* PtGeSe2Te2 [P-1, #2]: r2SCAN-L (remark: doubtful: it includes the strain energy of another functional's geometry) energy of mixing from PtSeTe and GeSeTe in the P21/m structure 19.54 meV/atom